DFT results

HSE06+D3(BJ) run on ordered Cd₀.₅Hg₀.₅Se₀.₅Te₀.₅ (R3m), +1% (0001) biaxial strain finished: calculated smallest direct gap = 0.302 eV
DFT-PBE run on ordered In₀.₅Sc₀.₂₅Al₀.₂₅N (I-42m) finished: formation energy = -0.67 eV per atom
DFT-PBEsol run on ordered Hf₀.₅Ti₀.₅O₂ (Pmmn), at a pressure of 2 GPa (remark: doubtful) finished: hole mass (harmonic mean over directions) = 1.075 m_e
DFT-PBEsol run on TiWO5 (Pmn21), +0.5% biaxial strain in the (001) plane finished: lattice constant a = 3.810 Å, lattice constant b = 3.871 Å, lattice constant c = 12.51 Å, density = 5.610 g/cm³, mean distance to the nearest neighbour = 1.812 Å, shortest distance from O to its first shell of neighbours = 1.701 Å
MACE-MPA-0 (machine-learned potential) run on TiCoGe (P-62m), +0.75% (0001) biaxial strain finished: energy relative to the unstrained cell = 0.864 meV/atom, mean in-plane stress, positive in tension = 1.304 GPa
PET-MAD-S 1.6 (machine-learned potential) run on LiTaO₃ (Cmcm) finished: energy relative to the R3c structure = 197.6 meV/atom
DFT-PBE run on HfPtSe2Te2 (P2/m), at 1 GPa finished: density of states within about 0.2 eV of the Fermi level = 0.238 states/eV per atom
DFT-PBE run on IrPdSi₂ (Pmn2₁) finished: density of states within about 0.2 eV of the Fermi level = 0.189 states/eV per atom